Calculated properties

When KTaN₂ (I-42d) is calculated with r²SCAN+rVV10, the bulk modulus is 62 GPa.
We ran r²SCAN on NdCu₃Ru₄O₁₂ (Im-3) and found that its bulk modulus is 238 GPa.
We ran r²SCAN+rVV10 on lanthanum oxybromide (P4/nmm) and found that its bulk modulus is 59 GPa.
When CsNaRh₄As₄ (P4/mmm) is calculated with r²SCAN, the bulk modulus is 54 GPa.
When Sc3Au4Al2 (Amm2) is calculated with r²SCAN, the bulk modulus is 115 GPa.
When Zr₂(CN₂)N₂ (P-3m1) is calculated with r²SCAN+rVV10, the bulk modulus is 174 GPa.
When YbAcBe₂Si₂ (P6₃/mmc) is calculated with r²SCAN, the bulk modulus is 74 GPa.
We ran r²SCAN on CrMoN₂ (R3m) and found that its bulk modulus is 286 GPa.